Calculated properties

When Au6Ag5Ge(001) (Immm, #71) (12.2 Å thick film) is calculated with r²SCAN+SOC (remark: doubtful: the k-mesh, or the interpolation on it, may be too coarse), the electron work function is 4.6 eV.
When Pt4PdZn5(101) (P4/mmm, #123) (11.2 Å thick film) is calculated with GGA-PBEsol, the electron work function is 4.5 eV.